DFT results

r2SCAN-L predicts that neutral C at an interstitial site (C_i) in SnAlTi2 (P4/mmm, #123) (simulation box of 32 atoms) has a density of states within about 0.4 eV of the Fermi level of 0.722 states/eV per atom.
optB86b-vdW predicts that GaZnIr2 (Fm-3m, #225) (remark: doubtful) has a density of states within about 0.4 eV of the Fermi level of 0.314 states/eV per atom.
r2SCAN+D3(BJ) predicts that Zr3Hf2Se4Te6 (Cm, #8) has a density of states within about 0.4 eV of the Fermi level of 0.204 states/eV per atom.
r2SCAN gives the neutral Al vacancy (V_Al) (next to 9 Al, 2 La and 1 Pd) in Al11PdLa (P-1, #2) (simulation box of 26 atoms) a density of states within about 0.4 eV of the Fermi level of 0.410 states/eV per atom.
PBEsol predicts that IrTa (Pmma, #51) has a density of states within about 0.4 eV of the Fermi level of 0.754 states/eV per atom.
r2SCAN predicts that a neutral Ti vacancy (site 3 of 3) in Ti6RuAlC4 (P-6m2) (48-atom cell) has a density of states within about 0.4 eV of the Fermi level of 0.389 states/eV per atom.
rVV10 predicts that Te incorporated on the Ta sublattice (Te_Ta) (site 2 of 2) in 6R-TaSe2 (substitution level 1/8) has a density of states within about 0.4 eV of the Fermi level of 0.489 states/eV per atom.
r2SCAN+SOC predicts that Ag incorporated on the Mg sublattice (Ag_Mg) (next to 9 In and 3 Mg) in In3Mg4 (P63/m, #176) (substitution level 1/16) has a density of states within about 0.4 eV of the Fermi level of 0.371 states/eV per atom.
HSE06 predicts that Au substituting for Rh in CeRhIn5 (P4/mmm) (1 in 4) has a density of states within about 0.4 eV of the Fermi level of 0.326 states/eV per atom, a spin polarisation near the Fermi level of -1.80 %, a net spin moment of the cell of 3.831 μB and a largest spin moment on one atom of 0.979 μB.
r2SCAN-L gives neutral Hf on the Ir site (Hf_Ir) (12-fold site) in Ir6HfSi4 (P-6m2, #187) (simulation box of 33 atoms) a density of states within about 0.4 eV of the Fermi level of 0.412 states/eV per atom.
HSEsol predicts that Al4IrCo7Ta4 (Fd-3m, #227) (dopants far apart) has a density of states within about 0.4 eV of the Fermi level of 0.130 states/eV per atom, a spin polarisation near the Fermi level of 94.45 %, a net spin moment of the cell of 16 μB and a largest spin moment on one atom of 1.484 μB.
rVV10 predicts that Nb incorporated on the Zr sublattice (Nb_Zr) in TiZr2Se6 (P-3m1, #164) (substitution level 1/8) has a density of states within about 0.4 eV of the Fermi level of 0.368 states/eV per atom.